* N₂ on hydroxylated bixbyite Y₂O₃(111) with 3.1 bridging OH per nm², coverage 0.52 × 10¹⁴ cm⁻², molecular state: HSE06-D3//r2SCAN+rVV10 (remark: not checked against measurements) ΔE_ads (negative means binding) -0.27 eV
* HBr adsorbed on the clean Ru(0001) surface, coverage 0.99 × 10¹⁴ cm⁻², molecular state: r2SCAN+rVV10 (remark: this method missed its lab check; at best metastable, as a reacted form is lower in r2SCAN+rVV10) ΔE_ads (negative means binding) -0.59 eV
* imidazole adsorbed on amorphous SiO2 with 4.1 Si-CH3 per nm², coverage 0.69 × 10¹⁴ cm⁻², molecular state: r2SCAN+rVV10 (remark: not checked against measurements; one small patch, and a learned potential made the glass) ΔE_ads (negative means binding) -0.72 eV
* MgCp2 adsorbed on Si(100)-(2×1), with one OH and one H on each dimer, and every OH on the same side of the row, coverage 0.85 per nm², intact: RPBE-D3//r2SCAN+rVV10 (remark: not checked against measurements) ΔE_ads (negative means binding) -0.54 eV